Calculated properties

| compound | case | theory | remark | surface stress component parallel to the 7.26 Å lattice vector (positive = tensile) [N/m] | surface stress perpendicular to the 7.26 Å cell edge (tensile positive) [N/m] | absolute off-diagonal component of the surface stress tensor, with one axis along the 7.26 Å cell edge [N/m] |
|---|---|---|---|---|---|---|
| unsupported (111) nanosheet comprising 5 cationic layers of m-HfO₂ (P21/c) | with 3 NH3 taken up on each face per 49 Å² cell | r²SCAN+rVV10 | not checked against measurements | 2.63 | 0.24 | 0.60 |